Crystal & Case & Functional & Remark & Result \\
\hline
HfO$_{2}$:Y,Nb (6.25 and 6.25 cat%, respectively) in the monoclinic P21/c phase & stress-free, one quasi-random Hf28Y2Nb2O64 cell & r2SCAN+rVV10 & not checked against measurements & energy relative to the polar Pca21 phase -35.9 meV per formula unit \\
bare TiN(100) & surface Ti atom (bonded to 5 N, and to S of the adsorbate; 0.1 Å below the adsorbate-free surface's top heavy atom) beside intact adsorbed PhSH, coverage 0.86 per nm² & RPBE ΔSCF on r2SCAN+rVV10 geometries & its lab check passed, but had no case like this; its calibration, in a metal, may not carry over & core-level Ti 2p3/2 binding energy (from the Fermi level, calibrated to one measured line) 454.80 eV \\